crystal; system; method; remark; log10(reaction probability per collision from the gas) at 300 °C, site blocking by the layer ignored
reaction Rh(acac)(CO)2* → Rh(acac)(CO)* + CO* on Rh(211) precovered with 1.7 acac per nm²; 1.78 nm² cell, acac: acetylacetonate; harmonic transition-state theory on r2SCAN+rVV10//rev-vdW-DF2; "the same calculation in rev-vdW-DF2 missed its lab check on clean surfaces' barriers; any barrier to entering the layer is left out; the slab's lower magnetic state isn't used; may be too fast, as any rise to the separated fragments isn't counted"; 0.0
HCOOH* → HCOO* + H* on Mo(321) already carrying 2.7 × 10¹⁴ CH2CHCH2/cm²; cell cross-section 1.11 nm^2; harmonic transition-state theory on optB88-vdW//rev-vdW-DF2; "the same calculation in rev-vdW-DF2 missed its lab check on clean surfaces' barriers; any barrier to entering the layer is left out"; 0.0
elementary step (CH3)3CNH2(ad) → CH3C(CH2)(CH3)NH2(ad) + H(ad) on acac-modified Ru(0001) (ligand density 2.5 nm⁻²); 1.59 nm² cell, acac: acetylacetonate; harmonic transition-state theory on r2SCAN+rVV10//rev-vdW-DF2; "the same calculation in rev-vdW-DF2 missed its lab check on clean surfaces' barriers; any barrier to entering the layer is left out; may be too fast, as any rise to the separated fragments isn't counted"; -0.6
CH3OH(a) → CH3O(a) + H(a) on Ir(211) precovered with 1.6 hexafluoroacetylacetonato ligands/nm²; 1.82 nm² cell, hfac: hexafluoroacetylacetonate; harmonic transition-state theory on rev-vdW-DF2; "this method missed its lab check on clean surfaces' barriers; any barrier to entering the layer is left out"; 0.0
AlH(CH3)2* → AlH(CH3)* + CH3* on F-precovered, Al-terminated Al3Ti(110) (15.0 F/nm²); cell cross-section 1.4 nm^2; harmonic transition-state theory on r2SCAN+rVV10//rev-vdW-DF2; "the same calculation in rev-vdW-DF2 missed its lab check on clean surfaces' barriers; the layer has a lower arrangement that the search missed; the barrier may be too high, as the path starts above the reactants' lowest state; the saddle has no imaginary mode on a rigid slab; the surface itself rearranges; the layer rearranges into a higher form than its reference, and a lower one may exist; may include a further rebuilding of the surface; the saddle is mainly another motion than the bond's breaking"; -11.2